First-principles data

triclinic GaBrCl2 (P1, No. 1) by DFT-LDA → calculated direct band gap 2.978 eV
triclinic ordered Ga2Te1.5Se1.5 (P1, No. 1), at 6 GPa by HISS → calculated direct band gap 2.186 eV
monoclinic TiGe3O8 (P2/m, No. 10) by DFT-LDA → calculated direct band gap 1.116 eV
tetragonal CdGeN2 (I-42d, No. 122), +1.6% biaxial strain in the (001) plane by DD-r2SCANH → calculated direct band gap 2.040 eV